Computed values

We ran GGA-PBEsol on Na2GaAlO4 [Pc] and found that its mean distance between the sodium site and the 4 closest atoms is 2.322 Å.
We ran HSE on BaTiO2S [Pm] (-2.4% uniaxial strain along [010], other dimensions held) and found that its calculated band gap is 2.79 eV.
When ordered Zr0.125Ti0.875Si [Amm2] (-0.8% biaxial strain parallel to (100)) is calculated with GGA-PBEsol, the volume per atom is 14.6 A^3/atom.
We ran EAM (force field) on Al5Cu [R-3c] and found that its incompressibility is 91 GPa.